Calculated properties

r2SCAN predicts that a C–H defect pair (C_{O}–H_{i}) in monoclinic ZrO2 [P2_1/c] (charge +3, at a 3-fold site of O, C1 symmetry, local vibrational mode: the 3rd highest of 5, a bend or wag of H across its bond to C) has a harmonic wavenumber ν̃ of 1157 cm⁻¹, a harmonic frequency with ¹³C substituted for ¹²C at the defect C atom of 1149 cm⁻¹ and a harmonic wavenumber after ¹⁶O → ¹⁸O isotopic substitution of one oxygen atom 1.46 Å from the defect's carbon of 1153 cm⁻¹.

LDA predicts that HfO2 (Pca2₁) (polar-phase (101) in-plane lattice, ε_∥ = -1%, this phase in its lowest-energy epitaxial orientation) (remark: not checked against measurements) has an energy relative to the polar orthorhombic Pca2_1 film of 0.0 meV per formula unit.

r2SCAN gives diffusion of interstitial In in wurtzite ZnO [P6_3mc] (path: the lowest for long-range travel within one plane, charge +3) (remark: depends on the cell's size; not checked against measurements) a lowest principal value of the migration dipole tensor, P_saddle − ⟨P_ground⟩ with the ground state averaged over its orientations (positive when it dilates the lattice) of -2.8 eV, a middle principal value of the elastic dipole difference between the transition state and the orientational average of the ground state, positive for expansion of -0.7 eV and a maximum eigenvalue of the elastic dipole difference P_saddle − ⟨P_gs⟩, with ⟨ ⟩ the average over orientations (positive = expansive) of 3.0 eV.

PBEsol gives adsorbed Sb cluster of size n = 5 on Si(111) whose top Si atoms each carry one H (no chemical reaction with the support) (remark: the same calculation in r2SCAN+rVV10 missed its lab check; rests on an intact structure that is metastable against reacting with the surface) an energy of the heaped or upright form less the flat-lying form of -1.03 eV.

PBE0-D3(BJ)//ωB97X-D3(BJ) predicts that gaseous WF3⁺ (singlet, cation of: tungsten trifluoride) (remark: a ground state's spin is unsure) has an E(triplet) − E(singlet) of -0.09 eV.

transition-state theory on optB88-vdW//r2SCAN+rVV10 gives the reaction MoOCl4 → MoOCl3* + Cl* on clean Ta(110) surface (1.23 nm² slab cell, gas phase at 10 Pa) (remark: r2SCAN+rVV10 missed its lab check on sticking probabilities; a lower, reacted state exists; an upper limit; no saddle was found) a log10 of the reactive sticking probability at 250 °C of 0.0.

ωB97X-D3(BJ) gives gaseous Zn(CH2SiMe3)Cl (name: chloro(trimethylsilylmethyl)zinc) a net Hirshfeld charge on the Zn atom of 0.50 e, a Hirshfeld charge on the trimethylsilylmethyl ligand of -0.18 e and a net Hirshfeld charge on the Cl atom of -0.33 e.

r2SCAN+rVV10 predicts that Si2Cl6 adsorbed on hydroxylated rutile SnO2(110), with 4.7 terminal OH and 4.7 bridging OH per nm² (coverage 0.78 per nm², intact) (remark: not checked against measurements; depends on the slab's thickness; at best metastable, as a reacted form is lower in r2SCAN+rVV10) has an adsorption energy, negative when adsorption is favourable of -0.63 eV.

r2SCAN+rVV10//rev-vdW-DF2 gives CNH2 adsorbed on Si-terminated NiSi2(111) (remark: the same calculation in rev-vdW-DF2 missed its lab check) an energy of formation from CH4(g), NH3(g) and H2(g) of 2.84 eV.

ωB97M-V//ωB97X-D3(BJ) predicts that the gas-phase dissociation MoCl5(OH) → MoCl5 + OH (remark: not checked against measurements) has a BDE at 0 K of 1.70 eV.

r2SCAN+rVV10 gives one CO2 molecule in hydrogenated amorphous silicon carbide (SiC:H) with 42% H (modelled as Si40C44H60) (at one cell's bottleneck, centred 1.55 Å from the nearest atom of the undisturbed glass, closest contact O to H 1.92 Å, at the transition state) (remark: the glass is a bond-switching model; for the intact gas, which may also react with the glass) an ω_harm of the guest (highest mode, fixed host) of 2410 cm⁻¹, a 2nd highest harmonic frequency of the guest (host atoms fixed) of 1350 cm⁻¹, a 3rd highest guest harmonic frequency in the frozen-host approximation of 590 cm⁻¹, a 4th highest harmonic eigenfrequency of the guest with the glass immobilised of 550 cm⁻¹, a 5th highest harmonic eigenfrequency of the guest with the glass immobilised of 400 cm⁻¹ and a 6th highest harmonic eigenfrequency of the guest with the glass immobilised of 250 cm⁻¹.

r2SCAN+rVV10 predicts that a surface Mo atom (bonded to H and 10 Mo, and to Si of the adsorbate; level with the adsorbate-free surface's top heavy atom; one of 4 alike) beside intact adsorbed Si2H6 on clean Mo(110) surface (surface concentration Γ = 0.89 nm⁻²) (remark: partly dissociated, with a bond stretched by over 18%; at best metastable, as a reacted form is lower) has a Mo-H bond distance of 1.85 Å, a minimum Mo–Mo bond length of 2.69 Å, a longest Mo–Mo bond length of 3.18 Å and an interatomic distance of the Mo-Si bond (substrate to adsorbate) of 2.58 Å.

ωB97M-V/SMD//B3LYP-D4 predicts that Si–O bond cleavage in Si(OH)F2-OSiH3 (a cluster model of SiO2) by NH3 in aqueous solution (3 additional explicit H₂O, etchant at 1 mol L⁻¹, associative reaction path) (remark: this method missed its lab check) has a reactant-complex free energy at 25 °C, referenced to the free reactants of -2.8 kJ/mol, a free energy of the Si–N bond-forming transition state TS1 relative to the isolated reactants at 25 °C of 31.4 kJ/mol, a G_rel of the 1st intermediate (adduct, T = 25 °C, referenced to separated reactants) of 6.5 kJ/mol, a free energy of the second transition state (formation of the Si–O bond) relative to the isolated reactants at 25 °C of 37.9 kJ/mol, a Gibbs free energy of the second intermediate (adduct) relative to the separated reactants at 25 °C of 23.2 kJ/mol and a G(TS3, 3 H transfers) − ΣG(isolated reactants) at 25 °C of 56.3 kJ/mol.

r2SCAN+rVV10//rev-vdW-DF2 predicts that SiCl2(a) → SiCl(a) + Cl(a) on Si-terminated C54-TiSi2(111) with 17.6 atoms/nm² of predeposited Si (1.36 nm² surface supercell) (remark: the same calculation in rev-vdW-DF2 missed its lab check on clean surfaces' barriers; the surface itself rearranges; the layer rearranges into a lower form than its reference; an adsorbed state may be short-lived; the layer has a lower arrangement that the search missed; the search may have missed a lower arrangement of the layer) has an E_a of the reverse step, with the products adsorbed apart as the reference of 0.76 eV.

RPBE on r2SCAN+rVV10 geometries gives a shorted capacitor of tetragonal (P42/nmc) ZrO2 (100) between Ti-ended TiN(111) electrodes (8 cation planes thick, clamped to the polar phase's lattice, pseudocubic indices, fourfold axis in the plane along the polar phase's long axis, rock-salt TiN strained to fit the film, abrupt single-domain model) (remark: not checked against measurements) an energy relative to the same capacitor with the film in the polar phase of 8 meV per formula unit.

optB86b-vdW gives the AbC AcB structure of the antiparallel (AP) bilayer with SnS2 above HfS2 (site letters run upward, cations lowercase and anions uppercase, layers constrained to equal in-plane lattice constants) (remark: not checked against measurements) a valence band maximum with respect to the top-surface vacuum level of -6.537 eV and a conduction band edge E_c relative to the vacuum level on the upper side of -5.364 eV.